Crystal	Symmetry	Case	Theory	Remark	Result
MnRh₅	Cmmm	-	GGA-PBEsol	-	formation energy -0.07 eV/atom
zinc-blende MgSe	F-43m	+2.25% shear strain between [001] and [110]	HISS+SOC	-	electron effective mass 0.21 m_e
Ta₆Al₇	R3̄m	-	PET-OMat-S (machine-learned potential)	without LO-TO splitting	highest zone-center phonon 509 cm-1
VPt2Ge	I4/mmm	-	GGA-PBEsol	not the ground state	density of states within about 0.2 eV of the Fermi level 0.708 states/eV per atom; mean Fermi velocity 4.049 10⁵ m/s; spin polarisation near the Fermi level 17.55 %; largest spin moment on one atom 1.125 μB